{"formula": "CmHCl2", "sg": "R3m, No. 160", "xc": "r2SCAN+rVV10", "area-normalized exfoliation energy [meV/Å^2]": 13.1, "exfoliation energy [meV atom⁻¹]": 42, "ionization potential (IP) of the isolated layer [eV]": 7.19}
{"formula": "MgO", "sg": "Fm-3m", "case": "(210) surface, ending in half a plane of MgO over MgO, from the bulk band edges", "experiment": "MgO (Fm-3m): ionisation energy 6.7 eV (MIES)", "xc": "r2SCAN", "ionization potential [eV]": 5.60}
{"formula": "(001)-oriented In4AgMg5 surface", "sg": "P4/mmm, No. 123", "case": "Mg-terminated, with In, Mg, In, Mg and Ag beneath and, on the other side, In-terminated, with Mg, In, Mg and Ag beneath", "xc": "r2SCAN", "mean surface energy γ [J m⁻²]": 0.77, "directionally averaged mean tensile surface stress f [N/m]": 0.8}
{"formula": "m-HfO2", "case": "Ti_i", "xc": "HSE06", "emission linewidth at 300 K for hole capture by the +2 charge state [eV]": 0.64}
{"formula": "AgMg2AlSe4", "sg": "I-42m", "case": "Mg on Ag's site", "xc": "r2SCAN+rVV10 with HSE06 band edges", "(+1/0) thermodynamic transition level above the valence band edge [eV]": 2.86, "(+1/0) thermodynamic transition level below the conduction band edge [eV]": 0.05}
{"formula": "zircon-type TbPO4", "case": "Cl_O", "xc": "HSE06", "remark": "4f levels left out", "(+1/−1) thermodynamic transition level above the valence band edge [eV]": 4.53, "(+1/−1) thermodynamic transition level below the conduction band edge [eV]": 3.35}
{"formula": "(110)-oriented chalcopyrite CdGeAs2 surface", "case": "As-terminated, with CdGe beneath, from the bulk band edges", "xc": "r2SCAN+rVV10", "ionization potential [eV]": 4.97}
{"formula": "HfSiO4", "sg": "I41/amd, No. 141", "case": "Ta_Si", "xc": "DD-RSH-CAM", "(+1/0) thermodynamic transition level above the valence band edge [eV]": 6.12, "(+1/0) thermodynamic transition level below the conduction band edge [eV]": 2.80, "(−2/−3) thermodynamic transition level above the valence band edge [eV]": 7.85, "(−2/−3) thermodynamic transition level below the conduction band edge [eV]": 1.06}
{"formula": "(001)-oriented Fe2CaSi2 surface", "sg": "I4/mmm, No. 139", "case": "terminated by a half-occupied layer of Ca, with Si beneath", "xc": "r2SCAN", "isotropic part of the surface stress tensor (positive for tension) [N/m]": 0.8}
{"formula": "(001)-oriented AlAu2Ba surface", "sg": "Pnma, No. 62", "case": "Au-terminated, with Al beneath", "xc": "r2SCAN", "work function [eV]": 3.08}
{"formula": "Al2Ru", "sg": "Fddd, No. 70", "case": "H_i, under the most favorable growth conditions for the defect", "xc": "r2SCAN with HSE06 band edges", "formation energy with the Fermi level at midgap [eV]": 1.76}
{"formula": "LuBiB2O6", "sg": "R-3, No. 148", "case": "Sn_Bi", "xc": "DD-RSH-CAM", "(+1/−1) thermodynamic transition level above the valence band edge [eV]": 3.62, "(+1/−1) thermodynamic transition level below the conduction band edge [eV]": 2.88}